First-principles data

Zr4CN3 (C2/m), (010) surface, 4.8 Å film / DFT-PBEsol / workfunction: 3.49 eV
ordered Hf₀.₅Zr₀.₅N(101) surface (I4₁/amd, No. 141), 8.1 Å film / PET-OMat-S (machine-learned potential) / E_surf: 1.68 J m-2
ordered AlTa₀.₂₅Nb₀.₇₅Te₄, two-dimensional (2D) nanosheet / DFT-PBEsol / calculated energy gap: 0.00 eV
PdNiGe₂(100) surface (Pmn2₁, No. 31), 5.3 Å film / DFT-PBE / E_surf: 1.10 J m-2